Simulation summary

BaCuZnAl (R3m, #160), Si<sub>Al</sub>, on 1 of 8 sublattice sites; N12; density of states within about 0.4 eV of the Fermi level: 0.531 states/eV per atom
SrAg<sub>6</sub>As<sub>2</sub> (P4/mmm, #123), Zn<sub>Ag</sub> (site 1 of 3), on 1 of 24 sublattice sites; DFT (PBEsol); density of states within about 0.4 eV of the Fermi level: 0.323 states/eV per atom
MgSc3Ni8 (Cm), Co substituting for Ni (site 1 of 4), 1 in 24; DFT (PBEsol); density of states within about 0.4 eV of the Fermi level: 0.871 states/eV per atom; spin polarisation near the Fermi level: -1.79 %; largest spin moment on one atom: 0.323 μB
Ba<sub>2</sub>La<sub>4</sub>As<sub>3</sub>N<sub>2</sub> (I4/mmm, #139), neutral V<sub>N</sub>, 33-atom simulation cell; DFT (r2SCAN); density of states within about 0.4 eV of the Fermi level: 0.392 states/eV per atom